DFT results

HSE gives a molybdenum-for-gallium substitution (MoGa) in β-Ga₂O₃ (charge 0, spin 3/2, on the Ga site with 6 O at a mean 2.00 Å, about Cs symmetry, nucleus: Mo with 6 O at 2.06 to 2.13 Å, part of the defect and with the most spin) (remark: not checked against measurements) a quadrupole coupling constant e²qQ/h of ⁹⁵Mo of -2.53 MHz and an EFG asymmetry (V_xx − V_yy)/V_zz of 0.29.